DFT results

1. Ra2VS4 (P21/m): r2SCAN+rVV10 magnitude of the V spin magnetic moment with spin-orbit coupling 0.85 μB
2. TlPb2IrO8 (Cmmm): r2SCAN magnitude of the Ir spin magnetic moment with spin-orbit coupling 0.71 μB